Calculated properties

Task: estimate the RPBE//rev-vdW-DF2 result for the reaction Ni(EtCp)2(g) + 5/2 (CH3)3CNH2(g) → Ni(s) + 43/4 C2H4(g) + 5/2 HCN(g) (remark: this method missed its lab check, putting depositions too far uphill).
Answer: electronic reaction energy 8.76 eV, reaction free energy with each gas at 1 bar (200 °C) 0.18 eV, reaction free energy with each gas at 1 bar (300 °C) -1.40 eV and reaction free energy with each gas at 1 bar (400 °C) -2.95 eV

Q: What does rev-vdW-DF2 give for the reaction Ti(N(CH3)2)3Cp(g) + 13 AlH(CH3)2(g) → Al3Ti(s) + Al(CH3)2Cp(g) + 9 Al(CH3)3(g) + 3 HCN(g) + 19/2 H2(g) (remark: this method missed its lab check, putting depositions too far uphill)?
A: The electronic reaction energy is 0.51 eV, the reaction free energy with each gas at 1 bar (200 °C) is -4.85 eV, the reaction free energy with each gas at 1 bar (300 °C) is -5.81 eV and the reaction free energy with each gas at 1 bar (400 °C) is -6.78 eV.